[r2SCAN meta-GGA] MgCu2Zn [P4/mmm]: per-atom electron population of the occupied Cu(3d) states = 9.8, Cu 3d-band center vs. EF (occupied states) = -3.30 eV, per-atom electron population of the occupied Zn(3d) states = 10, Zn 3d-band center vs. EF (occupied states) = -7.65 eV
[r2SCAN meta-GGA] La7Bi [Fm-3m, no. 225]: per-atom electron population of the occupied La(5d) states = 2.3, La 5d-band center vs. EF (occupied states) = -0.98 eV, per-atom electron population of the occupied La(4f) states = 0.1, La 4f-band center vs. EF (occupied states) = -0.67 eV, per-atom electron population of the occupied Bi(6s) states = 1.6, Bi 6s-band center vs. EF (occupied states) = -10.76 eV
[r2SCAN meta-GGA] Fe2PdPt4Cu [P4mm]: per-atom electron population of the occupied Cu(3d) states = 9.7, Cu 3d-band center vs. EF (occupied states) = -2.39 eV
[r2SCAN meta-GGA] MnNi9Al2 [P4/mmm, no. 123]: per-atom electron population of the occupied Mn(3d) states = 5.7, Mn 3d-band center vs. EF (occupied states) = -2.59 eV, per-atom electron population of the occupied Ni(3d) states = 8.8, Ni 3d-band center vs. EF (occupied states) = -2.10 eV, per-atom electron population of the occupied Al(3p) states = 2.5, Al 3p-band center vs. EF (occupied states) = -4.33 eV
[r2SCAN meta-GGA] Mg2Pd3Au2 [C2/m, no. 12]: per-atom electron population of the occupied Pd(4d) states = 9.6, Pd 4d-band center vs. EF (occupied states) = -2.62 eV, per-atom electron population of the occupied Au(5d) states = 9.8, Au 5d-band center vs. EF (occupied states) = -4.74 eV
[r²SCAN+rVV10] K2TcOCl5 [Pnma, no. 62]: per-atom electron population of the occupied Cl(3p) states = 5.5, centroid of the occupied Cl 3p PDOS (E_VBM = 0) = -2.68 eV
[r2SCAN meta-GGA] LaRuAsF [P4/nmm, no. 129]: per-atom electron population of the occupied As(4s) states = 1.5, As 4s-band center vs. EF (occupied states) = -12.05 eV, per-atom electron population of the occupied As(4p) states = 3.5, As 4p-band center vs. EF (occupied states) = -4.30 eV, per-atom electron population of the occupied F(2p) states = 5.5, F 2p-band center vs. EF (occupied states) = -7.67 eV
[r²SCAN+U+rVV10] K2CdCrCl6 [P2_1/c, no. 14]: per-atom electron population of the occupied Cl(3p) states = 5.7, centroid of the occupied Cl 3p PDOS (E_VBM = 0) = -3.61 eV
[r2SCAN meta-GGA] Sr6NiPt [P-31c, no. 163]: per-atom electron population of the occupied Ni(3d) states = 9.2, Ni 3d-band center vs. EF (occupied states) = -1.28 eV, per-atom electron population of the occupied Pt(5d) states = 9.6, Pt 5d-band center vs. EF (occupied states) = -2.98 eV
[r2SCAN meta-GGA] C15 CePt2: per-atom electron population of the occupied Ce(5d) states = 2.2, Ce 5d-band center vs. EF (occupied states) = -3.27 eV, per-atom electron population of the occupied Ce(4f) states = 1.2, Ce 4f-band center vs. EF (occupied states) = -0.49 eV, per-atom electron population of the occupied Pt(5d) states = 8.9, Pt 5d-band center vs. EF (occupied states) = -3.68 eV
[r2SCAN meta-GGA] Sc3TlB [Pm-3m, no. 221]: per-atom electron population of the occupied Sc(3d) states = 1.7, Sc 3d-band center vs. EF (occupied states) = -1.20 eV, per-atom electron population of the occupied Tl(6s) states = 1.4, Tl 6s-band center vs. EF (occupied states) = -6.28 eV, per-atom electron population of the occupied Tl(6p) states = 2.9, Tl 6p-band center vs. EF (occupied states) = -1.06 eV
[r2SCAN meta-GGA] Y2RuRhZn [Imm2, no. 44]: per-atom electron population of the occupied Zn(3d) states = 9.9, Zn 3d-band center vs. EF (occupied states) = -7.10 eV
[r2SCAN meta-GGA] TiNiPd2Pt2 [Pmc2_1, no. 26]: per-atom electron population of the occupied Ti(3d) states = 2.7, Ti 3d-band center vs. EF (occupied states) = -3.01 eV, per-atom electron population of the occupied Ni(3d) states = 8.8, Ni 3d-band center vs. EF (occupied states) = -1.84 eV, per-atom electron population of the occupied Pd(4d) states = 9.3, Pd 4d-band center vs. EF (occupied states) = -3.01 eV
[r2SCAN meta-GGA] Sc5PTe4 [R-3m, no. 166]: per-atom electron population of the occupied Te(5p) states = 4.7, Te 5p-band center vs. EF (occupied states) = -4.47 eV
[r2SCAN meta-GGA] La4GeSb [P2_1/m, no. 11]: per-atom electron population of the occupied La(5d) states = 2.1, La 5d-band center vs. EF (occupied states) = -1.39 eV, per-atom electron population of the occupied La(4f) states = 0.1, La 4f-band center vs. EF (occupied states) = -1.17 eV, per-atom electron population of the occupied Ge(4s) states = 1.4, Ge 4s-band center vs. EF (occupied states) = -7.72 eV
[r2SCAN meta-GGA] La2AgAu3In4 [P-4m2, no. 115]: per-atom electron population of the occupied La(5d) states = 2.0, La 5d-band center vs. EF (occupied states) = -2.04 eV, per-atom electron population of the occupied La(4f) states = 0.1, La 4f-band center vs. EF (occupied states) = -1.49 eV, per-atom electron population of the occupied Ag(4d) states = 9.7, Ag 4d-band center vs. EF (occupied states) = -5.00 eV
[r2SCAN meta-GGA] Co2AlB2 [Cmmm, no. 65]: per-atom electron population of the occupied Co(3d) states = 7.9, Co 3d-band center vs. EF (occupied states) = -2.54 eV, per-atom electron population of the occupied Al(3p) states = 2.2, Al 3p-band center vs. EF (occupied states) = -5.03 eV, per-atom electron population of the occupied B(2p) states = 2.7, B 2p-band center vs. EF (occupied states) = -6.23 eV
[r²SCAN+U] CrTaO4 [C2/m, no. 12]: per-atom electron population of the occupied Cr(3d) states = 4.0, centroid of the occupied Cr 3d PDOS (E_VBM = 0) = -2.42 eV, per-atom electron population of the occupied Ta(5d) states = 2.4, centroid of the occupied Ta 5d PDOS (E_VBM = 0) = -4.77 eV, per-atom electron population of the occupied O(2p) states = 4.9, centroid of the occupied O 2p PDOS (E_VBM = 0) = -3.71 eV
[r²SCAN+rVV10] Rb2PbSb2 [C2/m, no. 12]: per-atom electron population of the occupied Rb(4p) states = 6.0, centroid of the occupied Rb 4p PDOS (E_VBM = 0) = -12.31 eV, per-atom electron population of the occupied Pb(6s) states = 1.8, centroid of the occupied Pb 6s PDOS (E_VBM = 0) = -8.45 eV, per-atom electron population of the occupied Pb(6p) states = 2.4, centroid of the occupied Pb 6p PDOS (E_VBM = 0) = -2.57 eV
[r2SCAN meta-GGA] Zr3Al [Pmmn, no. 59]: per-atom electron population of the occupied Zr(4d) states = 3.1, Zr 4d-band center vs. EF (occupied states) = -1.47 eV, per-atom electron population of the occupied Al(3p) states = 2.4, Al 3p-band center vs. EF (occupied states) = -2.27 eV
[r2SCAN meta-GGA] Ni3AuN [Pm-3m, no. 221]: per-atom electron population of the occupied Ni(3d) states = 8.7, Ni 3d-band center vs. EF (occupied states) = -1.67 eV, per-atom electron population of the occupied Au(5d) states = 9.8, Au 5d-band center vs. EF (occupied states) = -4.47 eV, per-atom electron population of the occupied N(2p) states = 4.3, N 2p-band center vs. EF (occupied states) = -6.40 eV
[r2SCAN meta-GGA] K3La(PO4)2 [P21/m]: per-atom electron population of the occupied K(3p) states = 6.0, centroid of the occupied K 3p PDOS (E_VBM = 0) = -11.49 eV, per-atom electron population of the occupied La(5d) states = 1.1, centroid of the occupied La 5d PDOS (E_VBM = 0) = -3.31 eV, per-atom electron population of the occupied La(4f) states = 0.2, centroid of the occupied La 4f PDOS (E_VBM = 0) = -2.07 eV
[r2SCAN meta-GGA] NaPtTeO6 [P-31c, no. 163]: per-atom electron population of the occupied Pt(5d) states = 7.3, Pt 5d-band center vs. EF (occupied states) = -4.24 eV, per-atom electron population of the occupied Te(5s) states = 0.8, Te 5s-band center vs. EF (occupied states) = -9.76 eV, per-atom electron population of the occupied Te(5p) states = 1.2, Te 5p-band center vs. EF (occupied states) = -5.72 eV
[r2SCAN meta-GGA] Mg2AgZn3 [Fmmm, no. 69]: per-atom electron population of the occupied Ag(4d) states = 9.9, Ag 4d-band center vs. EF (occupied states) = -5.50 eV, per-atom electron population of the occupied Zn(3d) states = 10, Zn 3d-band center vs. EF (occupied states) = -7.73 eV